Simulation summary

crystal  symmetry  system  theory  remark  energy of substitution [eV]
1T-palladium ditelluride  -  substitutional sulfur on the tellurium site, substitution level 1/36  HSE06 hybrid DFT  doubtful: it includes the strain energy of another functional's geometry  0.6
Ba3TiSn2O9  No. 164  substitutional lead on the tin site, substitution level 1/4  revTPSS  doubtful: it includes the strain energy of another functional's geometry  2.9
NbMoS2Se2  No. 156  substitutional iodine on the selenium site (next to 3 Nb), substitution level 1/8  optB88-vdW  doubtful: it includes the strain energy of another functional's geometry  0.0
YSc4AlN6  No. 8  substitutional sulfur on the nitrogen site (next to 1 Al, 3 Sc and 2 Y), substitution level 1/12  DFT (PBEsol)  -  1.3